- α-cristobalite SiO2(101) with 4.9 single silanols per nm², band of the Mo-C stretch of CH2 bonded to C and Mo (one mode per cell) at the reacting site after the step O-MoCl4* + BEt3 → O-MoEtCl3* + BEt2Cl (earlier: MoCl5 binds at O-H and loses Cl as HCl), 1.6 nm² cell: r2SCAN+rVV10 (remark: the product may have lower forms) average length of the stretching bonds 2.126 angstrom, longitudinal Cartesian force constant between the bonded atoms 9.5 eV/Å²
- zinc-blende ZnS [F4̄3m], Rh-for-Zn substitution: DD-RSH-CAM (remark: less sure for a partly filled d or f shell; a charge may not be stable) (+2/+1) thermodynamic transition level above the valence band edge 0.11 eV, (+2/+1) thermodynamic transition level below the conduction band edge 3.98 eV
- gaseous AlCl2(iPr-amd), name: dichloro(N,N'-diisopropylacetamidinato)aluminium: ωB97X-D3(BJ) E_ZPE 6.817 eV
- disilicon dinitride oxide [Cmc2₁], vanadium-for-Si substitution, lowest-energy structure taken separately for each charge: r2SCAN meta-GGA (remark: not checked against measurements) charge-state -1 relaxation volume, Fermi level pinned to the valence band edge 12.6 Å3, trace of the relaxation volume tensor for q = -1, E_F at the CBM 1.9 Å3